First-principles data

DFT (PBEsol) run on ilmenite-type SnZnO3(0001) slab (R-3, no. 148), thickness t = 18.7 Å finished: ionization potential (IP) = 6.9 eV